OH-covered a-SiO2 with 4.1 OH sites per nm², reaction (O)2Sn(NMe2)2* + H2O → (O)2Sn(NMe2)(OH)* + HNMe2 (co-reactant's ligand exchange; following O-H* + Sn(NMe2)4 → O-Sn(NMe2)3* + HNMe2 and then O-H* + O-Sn(NMe2)3* → (O)2Sn(NMe2)2* + HNMe2; the grafted Sn is bonded to two O of the surface), slab area 1.45 nm² per cell | r2SCAN+rVV10 (remark: not checked against measurements; one patch of a glass that a learned potential made) | energy change on reactant adsorption (adsorbed minus separated): -0.81 eV | reaction energy with reactants and products at infinite separation: -0.05 eV | final-state energy with the by-product desorbed, referenced to the isolated reactants (best site found): -0.29 eV | energy of the adsorbed products relative to the separated reactants, prior to desorption: -1.58 eV | gaseous product desorption energy: 1.53 eV